First-principles data

When the recoil ejection of SF2 from the surface of monolayer of MoS2, then modified (added F: 1.4 per nm²) (kick along the outward normal to the group SF2 as a whole, which has 3 S-Mo bonds to the surface and whose S lies 1.35 Å below the highest atom, 1.40 nm² cell at 0 K) is calculated with r²SCAN molecular dynamics (remark: not checked against measurements), the kinetic energy left in the outward centre-of-mass motion of SF2 once free of the surface, estimated for a recoil of 2.749 eV is 0.35 eV and the kinetic energy left in the outward centre-of-mass motion of SF2 once free of the surface, estimated for a recoil of 4.268 eV is 1.59 eV.